Calculated properties

amorphous In-Ga-Zn-O (In:Ga:Zn = 5:1:6), Zn atom (bonded to 5 O; to 4 O without the defect; 2.34 Å from the defect) at an O vacancy with one H 3.7 Å away (charge -1; as H on metal; the missing O was bonded to 2 In and 2 Zn; the metals nearest to the vacant site are Zn at 1.8 Å, In at 2.0 Å, Zn at 2.3 Å, In at 2.7 Å and In at 3.4 Å) / HSE06 on r²SCAN geometries (remark: such values missed their lab check; a learned potential made the glass; it may ionize in a larger cell; metals trap two of the electrons, and in HSE06 such forms are almost never as stable as charge +1) / ⁶⁷Zn quadrupolar coupling constant C_Q: 33.8 MHz
amorphous In-Ga-Zn-O (In:Ga:Zn = 1:3:6), Zn atom (neighbours O at 1.86, 1.89 and 1.93 Å; nearest metal Ga at 2.98 Å; 3.65 Å from the defect) at interstitial H (charge +1; as a hydroxyl; nearest metals Zn at 2.2 Å, Zn at 2.4 Å, Ga at 2.4 Å, In at 2.7 Å and Zn at 2.8 Å) / r2SCAN (remark: such values missed their lab check; a learned potential made the glass) / ⁶⁷Zn quadrupolar coupling constant C_Q: 52.5 MHz / asymmetry parameter η of the electric field gradient tensor: 0.27
a-InZnO (In:Zn = 1:3), Zn atom (bonded to 4 O; 3.99 Å from the defect) (the higher in coupling of 2 such) at an O vacancy with one H 3.0 Å away (charge -1; as H on metal; the missing O was bonded to 1 In and 3 Zn; the metals nearest to the vacant site are Zn at 1.4 Å, Zn at 1.5 Å, In at 2.1 Å, Zn at 2.5 Å and Zn at 3.2 Å) / HSE06 on r²SCAN geometries (remark: such values missed their lab check; a learned potential made the glass; it may ionize in a larger cell; metals trap two of the electrons, and in HSE06 such forms are almost never as stable as charge +1) / ⁶⁷Zn quadrupolar coupling constant C_Q: 29.2 MHz
amorphous In-Zn oxide (In:Zn = 1:2), Zn atom (bonded to 4 O; 2.52 Å from the defect) at an O vacancy (charge +2; the missing O was bonded to 2 In and 2 Zn; nearest metals In at 2.4 Å, Zn at 2.5 Å, Zn at 2.7 Å, In at 2.8 Å and Zn at 2.9 Å) / HSE06 on r²SCAN geometries (remark: such values missed their lab check; a learned potential made the glass; includes a lasting rearrangement of the glass; the sign means little, as η is near 1) / ⁶⁷Zn quadrupolar coupling constant C_Q: -28.7 MHz
a-InZnO (In:Zn = 1:5), Zn atom (bonded to 4 O; to 5 O without the defect; 4.00 Å from the defect) at an O vacancy holding two H (charge 0; as two H on metals; the missing O was bonded to 4 Zn; nearest metals Zn at 1.7 Å, Zn at 2.0 Å, Zn at 2.1 Å, Zn at 2.6 Å and In at 3.1 Å) / r2SCAN (remark: such values missed their lab check; a learned potential made the glass) / ⁶⁷Zn quadrupolar coupling constant C_Q: -10.0 MHz / asymmetry parameter η of the electric field gradient tensor: 0.66
InGaZnO$_4$ (amorphous, low density, 5.24 g/cm³), Zn atom (neighbours O at 1.84, 1.90, 2.04 and 2.16 Å; nearest metal In at 3.00 Å; 3.02 Å from the defect) at interstitial H (charge +1; as a hydroxyl; nearest metals Zn at 2.5 Å, In at 2.7 Å, Zn at 3.0 Å, Zn at 3.1 Å and Ga at 3.4 Å) / r2SCAN (remark: such values missed their lab check; a learned potential made the glass; includes a lasting rearrangement of the glass) / ⁶⁷Zn quadrupolar coupling constant C_Q: 34.8 MHz / asymmetry parameter η of the electric field gradient tensor: 0.59
a-GaZnO (Ga:Zn = 1:5), Zn atom (bonded to 5 O; 3.40 Å from the defect) at interstitial H (charge -1; as a hydroxyl; nearest metals Zn at 2.5 Å, Zn at 2.6 Å, Zn at 2.7 Å, Zn at 2.8 Å and Zn at 2.9 Å) / HSE06 on r²SCAN geometries (remark: such values missed their lab check; a learned potential made the glass; metals trap two of the electrons, and in HSE06 such forms are almost never as stable as charge +1; includes a lasting rearrangement of the glass; the sign means little, as η is near 1) / ⁶⁷Zn quadrupolar coupling constant C_Q: -20.1 MHz
amorphous In-Ga-Zn oxide (In:Ga:Zn = 4:1:1), Zn atom (bonded to 5 O; 3.63 Å from the defect) at an O vacancy with one H 2.6 Å away (charge -1; as H on metal; the missing O was bonded to 3 In and 1 Zn; the metals nearest to the vacant site are Ga at 1.7 Å, In at 1.7 Å, In at 2.5 Å, In at 2.9 Å and Zn at 3.2 Å) / HSE06 on r²SCAN geometries (remark: such values missed their lab check; a learned potential made the glass; metals trap two of the electrons, and in HSE06 such forms are almost never as stable as charge +1; the sign means little, as η is near 1) / ⁶⁷Zn quadrupolar coupling constant C_Q: -17.2 MHz
a-GaZnO (Ga:Zn = 1:1), Zn atom (bonded to 4 O at 1.90 to 2.01 Å), no defects, quench #7 / HSE06 on r²SCAN geometries (remark: such values missed their lab check; a learned potential made the glass) / ⁶⁷Zn quadrupolar coupling constant C_Q: 22.4 MHz
amorphous In-Ga-Zn-O (In:Ga:Zn = 2:1:3), Zn atom (neighbours O at 1.91, 1.96, 2.02 and 2.11 Å; nearest metal Zn at 2.77 Å; 2.35 Å from the defect) at interstitial H (charge +1; as a hydroxyl; nearest metals Zn at 2.2 Å, Zn at 2.4 Å, Zn at 2.4 Å, Zn at 2.5 Å and Zn at 3.2 Å) / LAK on r²SCAN geometries (remark: such values missed their lab check; a learned potential made the glass; includes a lasting rearrangement of the glass) / ⁶⁷Zn quadrupolar coupling constant C_Q: -25.0 MHz / asymmetry parameter η of the electric field gradient tensor: 0.52
amorphous In-Ga-Zn-O (In:Ga:Zn = 1:4:1), Zn atom (bonded to 5 O; 3.78 Å from the defect) at interstitial H (charge -1; as a hydroxyl; nearest metals Ga at 2.5 Å, In at 2.7 Å, In at 2.8 Å, In at 3.2 Å and Ga at 3.2 Å) / HSE06 on r²SCAN geometries (remark: such values missed their lab check; a learned potential made the glass; metals trap two of the electrons, and in HSE06 such forms are almost never as stable as charge +1) / ⁶⁷Zn quadrupolar coupling constant C_Q: -30.0 MHz
a-InZnO (In:Zn = 1:1), Zn atom (bonded to 3 O; to 4 O without the defect; 2.56 Å from the defect) at interstitial H (charge +1; as a hydroxyl; nearest metals In at 2.6 Å, Zn at 2.6 Å, In at 2.6 Å, In at 2.7 Å and In at 3.2 Å) / r2SCAN (remark: such values missed their lab check; a learned potential made the glass) / ⁶⁷Zn quadrupolar coupling constant C_Q: 57.0 MHz / asymmetry parameter η of the electric field gradient tensor: 0.14
a-GaZnO (Ga:Zn = 1:2), Zn atom (bonded to 3 O and 1 H; to 4 O without the defect; 1.70 Å from the defect) at an O vacancy holding one H (charge -1; as H on metal; the missing O was bonded to 4 Zn; nearest metals Zn at 1.7 Å, Zn at 2.0 Å, Zn at 2.3 Å, Zn at 2.7 Å and Zn at 3.3 Å) / HSE06 on r²SCAN geometries (remark: such values missed their lab check; a learned potential made the glass; it may ionize in a larger cell; metals trap two of the electrons, and in HSE06 such forms are almost never as stable as charge +1; includes a lasting rearrangement of the glass) / ⁶⁷Zn quadrupolar coupling constant C_Q: 22.4 MHz
amorphous In-Ga-Zn-O (In:Ga:Zn = 3:1:2), Zn atom (neighbours O at 1.91, 1.91, 2.09 and 2.21 Å; nearest metal Ga at 3.12 Å; 2.15 Å from the defect) at an O vacancy (charge +2; the missing O was bonded to 2 In and 1 Zn; nearest metals Zn at 2.2 Å, In at 2.3 Å, In at 2.4 Å, Zn at 2.7 Å and In at 3.0 Å) / r2SCAN (remark: such values missed their lab check; a learned potential made the glass; includes a lasting rearrangement of the glass; the sign means little, as η is near 1) / ⁶⁷Zn quadrupolar coupling constant C_Q: 28.0 MHz / asymmetry parameter η of the electric field gradient tensor: 0.89
a-InZnO (In:Zn = 2:1), Zn atom (bonded to 4 O; 3.80 Å from the defect) at interstitial H (charge -1; as H on metal; nearest metals Zn at 1.6 Å, Zn at 1.7 Å, In at 2.9 Å, In at 3.3 Å and Zn at 3.6 Å) / r2SCAN (remark: such values missed their lab check; a learned potential made the glass; usually not the lowest form at this charge; includes a lasting rearrangement of the glass) / ⁶⁷Zn quadrupolar coupling constant C_Q: 33.4 MHz / asymmetry parameter η of the electric field gradient tensor: 0.34
amorphous In-Ga-Zn-O (In:Ga:Zn = 1:1:4), Zn atom (bonded to 4 O at 1.94 to 2.12 Å), no defects, quench #5 / HSE06 on r²SCAN geometries (remark: such values missed their lab check; a learned potential made the glass; the sign means little, as η is near 1) / ⁶⁷Zn quadrupolar coupling constant C_Q: -12.5 MHz